First-principles data

monoclinic Ta3Nb5GaGe7As8 in Pm | r²SCAN | shear modulus: 99 GPa | elastic modulus (E): 244 GPa
cubic Cu6ZnO8 in Fm-3m | r²SCAN | shear modulus: 35 GPa | elastic modulus (E): 99 GPa
hexagonal MnAuSe2 in P6_3/mmc | r²SCAN | shear modulus: 15 GPa | elastic modulus (E): 42 GPa
tetragonal Zr9S2 in I4_1/amd | r²SCAN | shear modulus: 54 GPa | elastic modulus (E): 140 GPa